With BEEF-vdW on rescaled rev-vdW-DF2 geometries, we obtain for the Ag_Ir defect 4.4 Å below the Ir(111) surface (remark: the same calculation in rev-vdW-DF2 missed its lab check on pure metals) an Ag_Ir defect formation energy with chemical potentials from solid Ag and solid Ir of 1.64 eV.

Calculations on Mg in place of one Co atom 0.2 Å below the Al/Co-terminated CoAl(110) surface (Mg relaxes off the site) with RPBE on rescaled rev-vdW-DF2 geometries (remark: the same calculation in rev-vdW-DF2 missed its lab check on pure metals) yield a substitution energy ΔE$_{sub}$ (Mg source: solid Mg, Co sink: bulk ferromagnetic Co) of 0.01 eV and an energy of segregation from the corresponding site 4.1 Å deep to this site (negative if favorable) of -2.29 eV.